Computed values

crystal; case; theory; remark; isotropic In-115 hyperfine coupling of the atom with the most spin (charge state +1) [MHz]
arsenic vacancy with an added hydrogen atom near the interface of Al₂O₃ deposited on cation-terminated In₀.₅Ga₀.₅As(001); 7.9 Å beneath interface 1 in In₀.₅Ga₀.₅As, upper cation-terminated (001) In₀.₅Ga₀.₅As–Al₂O₃ interface; HSE06; "one site in one model; this method missed its lab check"; 878.0